DFT results

r2SCAN+rVV10 predicts that Ca-doped layered hexagonal ZnO (8.33% of cation sites, layers held flat) (Zn44Ca4O48 SQS supercell, one configuration, coherent with wurtzite (0001) at +3% biaxial strain) has a mean Bader charge of Zn of 1.30 e, a mean Bader charge of Ca of 1.52 e and a mean Bader charge of O of -1.32 e. r2SCAN+rVV10 predicts that wurtzite ZnO doped with 25% Cd on the cation sites ((0001)-oriented film at -3% biaxial strain, single Zn36Cd12O48 special quasirandom structure) has a mean Bader charge of Zn of 1.28 e, a mean Bader charge of Cd of 1.21 e and a mean Bader charge of O of -1.26 e. r2SCAN+rVV10 gives antipolar orthorhombic (Pbca) Hf0.5Zr0.5O2 doped with 3.12 cat.% Zn, charge-compensated by oxygen vacancies on 1.56% of the O sites (epitaxial constraint: polar phase (111), biaxial strain 0%, orientation of lowest energy for this phase, 1 SQS, Zr16Hf15ZnO63) a mean Bader charge of Zn of 1.38 e, a mean Bader charge of Hf of 2.73 e, a mean Bader charge of Zr of 2.69 e and a mean Bader charge of O of -1.35 e. r2SCAN+rVV10 predicts that rs-ZnO with 25 cation% Li and 25 cation% Y (zero stress, one Zn24Li12Y12O48 special quasirandom structure (SQS)) has a mean Bader charge of Zn of 1.29 e, a mean Bader charge of Y of 2.16 e, a mean Bader charge of Li of 0.90 e and a mean Bader charge of O of -1.41 e.